{"formula": "Cd2ZnO3", "sg": "Cc", "case": "at 10 gigapascals", "xc": "DFT-r2SCAN", "volume [Å³ per atom]": 11}
{"formula": "Ga4Sb3P", "sg": "P-43m", "case": "-3% uniaxial strain along [111]", "xc": "DFT-PBEsol", "density of states within about 0.2 eV of the Fermi level [states/eV per atom]": 0.036, "energy relative to the unstrained cell [meV/atom]": 7.566, "uniaxial stress, positive in tension [GPa]": -3.082}
{"formula": "gallium arsenate", "sg": "I-4", "xc": "DFT-r2SCAN", "energy of formation [eV per atom]": -1.6, "expt.": "GaAsO4 (P3121): formation enthalpy = -240.6 kcal/mol (298 K)"}
{"formula": "TaNbAu2", "sg": "P4/mmm", "xc": "PET-OMat-S (machine-learned potential)", "lowest optical phonon at the zone centre (negative if imaginary) [cm⁻¹]": 74.65}
{"formula": "V3Mo3Sb2", "sg": "R32", "xc": "DFT-PBEsol", "volume [Å³ per atom]": 15}
{"formula": "Mg2Be4S3Se3", "sg": "P3m1", "xc": "vdW-DF3-opt2", "energy of formation [eV per atom]": -1.1}
{"formula": "LaAlCO", "sg": "P63mc", "xc": "DFT-r2SCAN", "remark": "without LO-TO splitting", "top optical phonon [cm⁻¹]": 766}
{"formula": "Sn3CSi2", "sg": "Imm2", "xc": "SG4", "remark": "doubtful: it relaxed to a cell whose proportions differ from the given one's by over 8%", "density of states within about 0.2 eV of the Fermi level [states/eV per atom]": 0.287}
{"formula": "cubic perovskite potassium magnesium fluoride", "case": "[001]–[110] shear strain: +1.12%", "xc": "OFR2", "calculated band gap [eV]": 7.5}
{"formula": "Mo2Zn2C", "sg": "P63/mmc", "xc": "DFT-PBEsol", "volume [Å³ per atom]": 14}
{"formula": "LiTaIrAl", "sg": "F-43m", "case": "under biaxial strain of +1.5% in the (001) plane", "xc": "DFT-PBEsol", "remark": "without LO-TO splitting", "top optical phonon [cm⁻¹]": 454}
{"formula": "Ti2MoC2Si", "sg": "P3m1", "xc": "r2SCAN+SOC", "density of states within about 0.4 eV of the Fermi level [states/eV per atom]": 0.396}
{"formula": "Bi2Te3", "sg": "C2/m", "xc": "r2SCAN+D3(BJ)", "energy relative to the R-3m structure [meV/atom]": 70.82}
{"formula": "Cd3Hg3Se5Te", "sg": "P3m1", "case": "biaxially strained by -1.5% in the (10-10) plane, cell otherwise fixed", "xc": "PET-OMat-S (machine-learned potential)", "lowest optical phonon at the zone centre (negative if imaginary) [cm⁻¹]": 14.51}
{"formula": "Pt3Pb", "sg": "Pm-3m", "case": "keeping the Pt3Al lattice", "xc": "vdW-DF2", "remark": "without LO-TO splitting", "top optical phonon [cm⁻¹]": 192}
{"formula": "CaMg2CdO4", "sg": "Cmmm", "xc": "SG4", "mean electronic relative permittivity": 4.103, "long-wavelength refractive index (mean over directions)": 2.026}
{"formula": "MAX-phase Zr2InN", "case": "under biaxial strain of +2% in the (11-20) plane", "xc": "HSE12", "lowest optical phonon at the zone centre (negative if imaginary) [cm⁻¹]": 62.14}
{"formula": "AgInC4N4", "sg": "P-43m", "xc": "DFT-HSE06", "calculated band gap [eV]": 5.7}
{"formula": "TaRu5Al4", "sg": "P4/mmm", "xc": "revTPSS", "volume [Å³ per atom]": 14}
{"formula": "Ca2AuSb", "sg": "Fm-3m", "xc": "PBE0", "calculated band gap [eV]": 1.2}
{"formula": "Fe5Ge", "sg": "P-3m1", "xc": "DFT-r2SCAN", "density of states within about 0.2 eV of the Fermi level [states/eV per atom]": 0.575, "spin polarisation near the Fermi level [%]": -43.84, "largest spin moment on one atom [μB]": 2.808}
{"formula": "Y2CoZnC", "sg": "P4/mmm", "xc": "SCAN+rVV10", "density of states within about 0.2 eV of the Fermi level [states/eV per atom]": 0.540}
{"formula": "CdPtSn2O6", "sg": "Cmmm", "case": "uniaxially strained by +1.5% along [001]", "xc": "DFT-r2SCAN", "remark": "without LO-TO splitting", "top optical phonon [cm⁻¹]": 724}
{"formula": "Ti2PdAg", "sg": "Fm-3m", "xc": "DFT-r2SCAN", "net moment [μB per atom]": 0.6}